First-principles data

CuNi3Ge4 (space group Pm) by r²SCAN => crystal density 7.96 g cm⁻³, cohesive energy 4.32 eV per atom, electronic DOS g(E_F) 0.369 per eV per atom